Simulation summary

sapphire (aluminium oxide), C incorporated on the Al sublattice (CAl), charge 0, spin 1/2, about C3 symmetry, nucleus: Al with 6 O at 1.83 to 2.12 Å, 3.17 Å from the atom with the most spin, mean of 3 alike
functional: hybrid DFT (HSE06)
²⁷Al nuclear quadrupole coupling constant (NQCC): 4.93 MHz
EFG asymmetry parameter η: 0.45
atomic spin population (Voronoi partitioning): 0.006 electrons
s-orbital spin population in the atom's PAW sphere: 0.002 electrons
PAW-sphere p spin population of the atom: 0.002 electrons
d-orbital spin population in the atom's PAW sphere: 0.001 electrons

wurtzite aluminium nitride, Ge incorporated on the Al sublattice (GeAl), charge 0, spin 1/2, about Cs symmetry, nucleus: Al with 4 N at 1.89 to 1.90 Å, 5.2 Å from the atom with the most spin
functional: hybrid DFT (HSE06)
remark: this charge is never the stable one
²⁷Al nuclear quadrupole coupling constant (NQCC): 1.73 MHz
EFG asymmetry parameter η: 0.01
atomic spin population (Voronoi partitioning): 0.003 electrons
s-orbital spin population in the atom's PAW sphere: 0.001 electrons